Calculated properties

## Ni3As (I-4)
DFT-PBEsol results
heat of formation: -0.22 eV/atom

## Au2CuTaTe4 (P31, no. 144)
DFT-HSE06 results
calculated bandgap: 1.80 eV

## BiCdSb (P1, no. 1)
r²SCAN+rVV10 results
heat of formation: 0.06 eV/atom

## Bi4Ru3IrO14 (R-3m), double counting: following, bands: r2scan, kelvin: 600
r²SCAN+DMFT at 600 K, paramagnetic, with an assumed rate for phonons results
remark: with mostly assumed scattering
dc resistivity ρ at T = 600 K (DMFT): 142 micro-ohm cm

## B2F2O7P2 (P-3, no. 147)
DFT-r2SCAN results
volume: 10.8 Å^3/atom

## Mg3O4V (Cmmm, no. 65), temperature: 300, grain: 20
Boltzmann equation in r²SCAN+U results
mean relative phonon linewidth at 300 K (BTE, r2SCAN+U): 0.68 %
proportion of κ_lat due to intermode phonon tunnelling at 300 K (Boltzmann transport, r²SCAN+U): 1.40 %

## BrCl5Cs2Sn (I4mm, no. 107), temperature: 300
Boltzmann equation in r²SCAN results
r²SCAN-calculated mean κph at 300 K: 0.43 W m⁻¹ K⁻¹
lattice contribution to the thermal conductivity along the least conducting axis at 300 K, calculated by solving the BTE with the r²SCAN functional: 0.40 W m⁻¹ K⁻¹
anisotropy factor κ_lat(max)/κ_lat(min) at T = 300 K from the BTE with the r2SCAN meta-GGA: 1.09
mean relative phonon linewidth at 300 K (BTE, r2SCAN): 6.94 %
ratio of coherence conductivity κc to total lattice thermal conductivity κL at 300 K (BTE with the r2SCAN functional): 21.04 %

## magnesium orthostannate(010) (Pbam, no. 55)
DFT-r2SCAN results
valence band maximum below the vacuum level: 6.94 eV

## ScSiSe3 (P-31m)
r²SCAN+rVV10 results
bulk modulus K: 31 GPa

## BMoO4 (I41/amd, no. 141)
r²SCAN+U, quasi-harmonic to first order results
directionally averaged coefficient of linear thermal expansion αL at 300 K from r2SCAN+U: 3.1 10⁻⁶/K
mean linear thermal expansion coefficient from 300 to 1000 K calculated with r2SCAN+U: 4.6 10⁻⁶/K
r2SCAN+U Grüneisen parameter γ at 300 K: 0.80
thermal pressure coefficient (∂P/∂T)_V at 300 K (r2SCAN+U): 2.21 MPa/K

## BiHfRh(102) (Pnma, no. 62)
r²SCAN+rVV10 results
surface formation energy: 1.21 J/m2

## ScTe (Fm-3m), (100) surface
r²SCAN+rVV10 results
surface formation energy: 0.43 J/m2

## CeN2Ti (Pnma, no. 62)
DFT-r2SCAN results
energy above the lowest-energy combination of other phases: 35 meV/atom
density of states at the Fermi level: 0.72 per eV per atom

## MgZn4InAlO8 (Pm)
DFT-r2SCAN results
m*_DOS,e: 0.31 m_0
m*_DOS,h: 2.81 m_0
minimum energy separation to the next conduction band for states near the CBM: 0.82 eV
lightest principal electron mass: 0.27 m_0
electron effective mass in the heaviest direction: 0.49 m_0
magnitude of the exchange splitting of the conduction band edge: 0.00 eV

## AcBe2O5Sm (C2, no. 5)
DFT-HSE06 results
remark: 4f levels left out
calculated minimum direct band gap: 5.49 eV
calculated band gap with SOC: 5.27 eV

## MgMo2N3 (P63/mmc)
DFT-PBEsol results
volume: 9.7 Å^3/atom

## Dy2Ga8Ni9 (R-3m, no. 166)
DFT-r2SCAN results
remark: 4f moments left out; the magnetic order is undecided
maximum on-site magnetic moment: 0.12 μ_B
magnetisation μ0M: 0.04 T
magnitude of the spin polarisation P at the Fermi energy: 6 %
energetic preference for ferromagnetism over the lowest-lying alternative ordering: 1 meV per magnetic atom

## B-tantalum pentoxide
DFT-r2SCAN results
mass density: 8.75 g/cm³
energy above the lowest-energy combination of other phases: -112 meV/atom
cohesive energy: 7.39 eV/atom
experiment: Ta2O5 (rhombic): density 8.2 g/cm³, cohesive energy 7.1745 eV per atom (0 K)

## In2GaAlSiTe4 (P1), temperature: 600, bands: hse06, carriers: electrons, doping: 19
r²SCAN's bands fitted to HSE06's (with spin-orbit coupling) results
E_CBM − E_VBM of the bands used (HSE06+SOC): 1.70 eV

## O8Sb3Ta(100) (P-1, no. 2)
r²SCAN+rVV10 results
surface formation energy: 0.73 J/m2

## EuGe2-type barium disilicide
DFT-PBEsol results
electron-phonon-coupling-weighted log-average phonon energy: 19.8 meV
clean-limit London penetration depth: 58 nm
ξ0 (clean limit): 1993 nm
λep⟨(ħω)²⟩: 260 meV²

## FO7V3 (Pmmn, no. 59)
DFT-HSE06 results
volume: 12.8 Å^3/atom

## Ta3Ir4In2Sb3 (P-43m)
a fit to the RPA's screening (on r²SCAN's bands) results
inverse screening radius: 1.39 Å⁻¹

## Cu3Ga2O6Sc (P-3m1, no. 164)
r²SCAN+U results
shear elastic modulus: 54 GPa
Young's modulus E: 147 GPa